First-principles data

According to r²SCAN+rVV10, a free-standing (011) film of 16 cation layers cut from polar orthorhombic (Pca21) ZrO2 (polar axis c, bare, faces named by its polarization as cut) (remark: not checked against measurements; the film left that phase as it relaxed, and what it became depends on the search) has a surface excess energy per unit area relative to the parent crystal, averaged over both sides of 1.755 J/m^2, an energy measured from that of the bulk P21/c monoclinic structure of 293.7 meV per cation and a vacuum level difference between the polar faces (positive minus negative) of 0.00 eV. At the r²SCAN+rVV10 level, a free-standing (111) film of 5 cation layers cut from polar orthorhombic (Pca21) Hf0.5Zr0.5O2 (polar axis c, Hf and Zr in alternate planes, at +1.5% biaxial strain, bare) (remark: not checked against measurements; includes the effect of the field from its faces' net charge) shows a slab excess energy over the equally strained bulk, divided by the combined area of both faces of 1.685 J/m^2 and a total energy referenced to the zero-strain bulk monoclinic phase (space group P21/c) of 547.2 meV per cation. According to r²SCAN on r²SCAN+rVV10 geometries, a free-standing HfO2 slab (parent phase: tetragonal P42/nmc, orientation: (112), cation layers: 8) (3 oxygen per 36 Å² of each face exchanged for 2 fluorine apiece, indices for lattice parameters 3.6, 3.6 and 5.2 Å) (remark: not checked against measurements; the film left that phase as it relaxed, and what it became depends on the search) has a surface excess energy per unit area, averaged over the top and bottom surfaces and referenced to the crystal and free HF and H2O at 0 K of -1.379 J/m^2, an E_form referenced to monoclinic P21/c bulk and free molecular HF and H2O at 0 K of -243.7 meV per cation, a reaction energy relative to the bare film per O replaced by 2 F, consuming HF and releasing H2O (negative if favorable) of -2.431 eV and an absolute difference in E_vac between the top and bottom surfaces of 0.01 eV.